Computed values

2H-molybdenum(IV) selenide in P6<sub>3</sub>/mmc | DD-r2SCANH with spin-orbit coupling | difference between the lowest direct and fundamental band gaps (E<sub>dir</sub> − E<sub>g</sub>) in DD-r2SCANH: 0.40 eV
zinc-blende cobalt monoxide in F-43m | Boltzmann equation in r2SCAN+U (remark: without scattering by spins) | lattice thermal conductivity anisotropy κ<sub>max</sub>/κ<sub>min</sub> at room temperature (r2SCAN+U, BTE): 1.00 | lattice thermal conductivity along the least conductive direction at room temperature (BTE, r2SCAN+U): 73.71 W/mK | κ<sub>l</sub>,avg (300 K, phonon BTE, r2SCAN+U): 73.71 W/mK
Ti<sub>7</sub>Sn<sub>3</sub>H<sub>2</sub> in Cmmm | PBEsol | ρ<sub>calc</sub>: 6.48 g/cm^3 | E<sub>compound</sub> − E<sub>competing</sub> phases: 1 meV/atom | density of states at the Fermi level: 0.77 per eV per atom
Ti<sub>4</sub>SiC<sub>2</sub> in P6<sub>3</sub>/mmc | r²SCAN | heat of formation: -0.80 eV per atom
In<sub>5</sub>Bi<sub>2</sub>Te in Cm | G₀W₀@r2SCAN | G0W0 quasiparticle lifetime of electrons 2 eV above the Fermi level: 9.9 fs | G0W0 electron inelastic mean free path at 2 eV: 8.0 nm | G0W0 electron inelastic mean free path at 5 eV: 1.8 nm | G0W0 hole lifetime at 2 eV: 10.7 fs | hole IMFP at 2 eV (G0W0): 6.4 nm
ordered Mg<sub>0.25</sub>Cd<sub>0.75</sub>S in P-43m | G0W0 with the Wannier-Mott model (from r2SCAN) (remark: with the binding by the Wannier-Mott model) | theoretical optical energy gap from BSE on top of G0W0: 2.99 eV | lowest direct excitonic transition energy from G₀W₀ and the Bethe–Salpeter equation: 2.99 eV
La<sub>2</sub>Ir<sub>3</sub>Ge<sub>5</sub> in Ibam | r²SCAN | average volume per atom: 19.0 Å3/atom
Ta<sub>2</sub>Cr<sub>3</sub>Si in P6<sub>3</sub>/mmc | the Boltzmann equation for a metal (on r2SCAN's electron-phonon coupling, with PBEsol's spin-orbit correction) | electron mean free path λ at room temperature (r2SCAN, with any SOC correction): 10.3 nm | resistivity due to phonon scattering at room temperature, calculated with the r2SCAN functional and any correction for spin-orbit interaction: 30.24 μΩ cm | line resistivity at 8 nm linewidth and 300 K (square cross-section, r2SCAN with any spin-orbit coupling correction): 56.4 μΩ cm | electron Drude lifetime τ<sub>D</sub> at room temperature from r2SCAN, with spin–orbit correction if any: 26.0 fs | resistivity along the most resistive direction divided by that along the least resistive (r²SCAN, any spin-orbit correction included): 1.06 | phonon-limited resistivity at room temperature along the most conductive direction (r2SCAN, with any spin-orbit correction): 29.18 μΩ cm
GaSiP in R3m | Boltzmann equation in r2SCAN | relative coherence contribution to the lattice thermal conductivity at room temperature (BTE, r2SCAN): 0.14 % | r2SCAN Boltzmann-transport lattice thermal conductivity anisotropy (highest/lowest direction) at room temperature: 1.46 | lattice thermal conductivity along the least conductive direction at room temperature (BTE, r2SCAN): 42.38 W/mK | mean relative spectral width of the phonon modes at room temperature from Boltzmann transport theory at the r²SCAN level: 0.52 % | r²SCAN-calculated mean κ<sub>ph</sub> at room temperature: 55.43 W/mK
Gd4Te7 in P-42m | r²SCAN | ρ<sub>calc</sub>: 7.42 g/cm^3 | E<sub>compound</sub> − E<sub>competing</sub> phases: 28 meV/atom | cohesive energy: 4.39 eV per atom | density of states at the Fermi level: 0.13 per eV per atom
ZrP<sub>2</sub>Se<sub>6</sub> in R3 | HSE06 | theoretical E<sub>g</sub>^dir: 2.31 eV
CaHf(BO<sub>3</sub>)<sub>2</sub> in R-3 | r2SCANh | theoretical band gap E<sub>g</sub>: 6.70 eV